{"formula": "trigonal Ga₂CO", "sg": "P3m1", "case": "2.5 GPa", "xc": "DFT-PBE", "dilatation ΔV/V [%]": -1.881}
{"formula": "MgZnSn2O6", "sg": "R3", "case": "at 6 GPa", "xc": "DFT-PBEsol", "dilatation ΔV/V [%]": -3.518}
{"formula": "rhombohedral AgCu₃Ni₂Sn₂", "sg": "R3m", "case": "10 GPa", "xc": "DFT-PBE", "dilatation ΔV/V [%]": -6.713}
{"formula": "rhombohedral ScAlO₃ (scandium orthoaluminate)", "sg": "R3c", "case": "4 GPa", "xc": "DFT-PBEsol", "dilatation ΔV/V [%]": -2.099}